[PBEsol on HSE06 geometries] Hf0.5Zr0.5O2/SiO2/Si(001), interstitial H (charge -1; 1.8 Å into the amorphous SiO2 from the SiO2/Hf0.5Zr0.5O2 interface nearest the channel's lower face; nearest its centre are H at 0.0 Å, Hf at 1.9 Å and O at 2.6 Å) in a stack (remark: atoms' shifts narrowly missed their lab check; one small model of the interface): initial-state Hf 4f binding-energy shift caused by the defect (one atom 3.9 Å from the defect's centre) = -0.20 eV, initial-state Si 2p binding-energy shift caused by the defect (one atom 3.9 Å from the defect's centre) = -0.25 eV